DFT results

H_i in low-density a-InGaZnO4 (ρ = 5.24 g/cm³) by DFT-r2SCAN (remark: a learned potential made the glass; the activation energy is too high, to judge by measurements) -> σ(Em) for long-range migration from the deepest site, over samples, q = +1 0.17 eV